Compound	Space group	Theory	Elastic constant (C24) [GPa]	Elastic constant (C25) [GPa]	Elastic constant (C26) [GPa]	Elastic constant (C34) [GPa]	Elastic constant (C35) [GPa]	Elastic constant (C36) [GPa]
C12H12CoN2O6V2	P-1, No. 2	r²SCAN+rVV10	17.9	-5.1	-1.3	27.7	-11.0	-4.4